DFT results

crystal & case & method & mean distance to the nearest neighbour [Å] & height between the outermost atoms [Å] & distance from a replaced site to the nearest atom of the rest of the film [Å] \\
\hline
HfZrZn & (110)-cut slab, approximately 9 Å thick, with Cd on the outermost Zn sites & DFT (PBEsol) & 2.818 & 8.290 & 2.891 \\